Simulation summary

| Compound | Space group | Functional | Remark | Calculated band gap [eV] |
|---|---|---|---|---|
| Dy1 Ir1 Si2 | Cmcm | DFT-r2SCAN | 4f levels left out | 0.00 |
| YInSb2O8 | P2/c | DFT-HSE06 | - | 3.68 |
| Rb4CdSbCl3 | Pmn21 | DFT-HSE06 | - | 1.03 |
| Hg2 O4 U1 | P2/m | DFT-HSE06 | - | 2.99 |
| Nb3 O6 Y1 | C2/m | DFT-r2SCAN | - | 0.00 |
| Na3 S1 Se3 V1 | R3c | DFT-HSE06 | - | 1.52 |
| As1 K1 S2 | Cc | DFT-HSE06 | - | 2.77 |
| shandite-type Co3InSnS2 | - | DFT-r2SCAN | - | 0.25 |